DFT results

r2SCAN gives a slab model of the (110) surface of Ni2Sc3Mg2 (about 11 Å thick (on the ordered crystal's own axes), with Cd for the outermost Mg) a magnetization M of 0.11 μB per atom.

r2SCAN gives the (1 0 0) surface of CuUC2 (space group P4/nmm) (3.5 Å film) a magnetization M of 0.51 μB per atom.

HSE06 predicts that the (1 0 0) surface of Fe2YGe2 (space group I4/mmm) (7.9 Å film) has a magnetization M of 1.01 μB per atom.

r2SCAN predicts that MnSb2 (space group Pa-3) has a magnetization M of 1.02 μB per atom.

HSE06 gives the (1 0 1) surface of Pd3Mn2 (space group I4/mmm) (9.0 Å film) (remark: not the ground state) a magnetization M of 1.95 μB per atom.

vdW-DF-C09 gives Ni8Sb (space group I4/mmm) a magnetization M of 0.19 μB per atom.

PBEsol predicts that Co4Pt5Cu (space group Cm) has a magnetization M of 0.89 μB per atom.

r²SCAN+rVV10 predicts that CrNbTaBa3O9 (space group P3m1) has a magnetization M of 0.13 μB per atom.

PBEsol predicts that Ti7Fe5Co (space group Cm) has a magnetization M of 0.33 μB per atom.

TASK predicts that the (1 1 0) surface of IrCr (space group P4/mmm) (16.8 Å film) (remark: doubtful: the cells may be in different spin or electronic states, so their differences needn't come from the stated change) has a magnetization M of 1.50 μB per atom.

PBEsol predicts that the (0 0 1) surface of Cu6Pt2Mn (space group C2/m) (11.1 Å film) (remark: not the ground state) has a magnetization M of 0.46 μB per atom.

r²SCAN+rVV10 predicts that Ga2V2O7 (space group C2/m) has a magnetization M of 0.18 μB per atom.

r2SCAN gives the (11-20) surface of NiAs-type CoSb (space group P63/mmc) (5.7 Å film) (remark: doubtful) a magnetization M of 0.31 μB per atom.

PBEsol predicts that MnScCsBr6 (space group P312) has a magnetization M of 0.56 μB per atom.

vdW-DF2 gives Ni2CoMgN (space group P4/mmm) a magnetization M of 0.31 μB per atom.

MS0 gives InCo3 (space group Pm-3m) a magnetization M of 1.06 μB per atom.

HSE06 gives the (0 1 0) surface of TaNb2VO8 (space group Imm2) (6.8 Å film) (remark: not the ground state) a magnetization M of 0.17 μB per atom.

PBEsol+D4 gives the (11-20) surface of Li2UN2 (space group P-3m1) (6.9 Å film) a magnetization M of 0.40 μB per atom.

PBEsol gives a slab model of the (100) surface of Ir8Fe3 (about 8 Å thick ({510} on the underlying cubic axes), with Pt for the outermost Ir) a magnetization M of 0.72 μB per atom.

BLYP predicts that the (1 1 0) surface of AlFe2W (space group P4/mmm) (4.0 Å film) has a magnetization M of 0.72 μB per atom.

HSE06 predicts that the (11-20) surface of AgNiPt2 (space group R-3m) (4.1 Å film) has a magnetization M of 0.58 μB per atom.

PBEsol gives the (1 1 1) surface of AuCu3-type In3Tm (5.3 Å film) a magnetization M of 0.32 μB per atom.

GAM predicts that NiAg4Fe5 (space group Pmmm) has a magnetization M of 1.54 μB per atom.

PBEsol gives the (1 0 0) surface of Rh2TbB2C (space group I4/mmm) (5.6 Å film) a magnetization M of 0.99 μB per atom.

LDA gives the (010) surface of Nb2VSe4 (space group C2/m) (6.9 Å film) (remark: not the ground state) a magnetization M of 0.41 μB per atom.

r2SCAN gives the (10-10) surface of Fe3CrSb4 (space group P-3m1) (6.8 Å film) a magnetization M of 1.32 μB per atom.

HSE06 predicts that BaSrZrMnO6 (space group F-43m) (remark: not the ground state) has a magnetization M of 0.30 μB per atom.

TASK gives CrScO4 (space group I41/amd) a magnetization M of 0.17 μB per atom.

TM predicts that NiMnSTe (space group R3m) has a magnetization M of 0.89 μB per atom.

PBEsol gives EuIrSn2 (space group Cmcm) a magnetization M of 1.71 μB per atom.

vdW-DF2 gives a two-dimensional crystal of CrTlO2Cl2 (space group Pmm2) (1 layer) a magnetization M of 0.50 μB per atom.

PBEsol gives the (0 0 1) surface of VMn2S4 (space group C2/m) (10.4 Å film) a magnetization M of 0.78 μB per atom.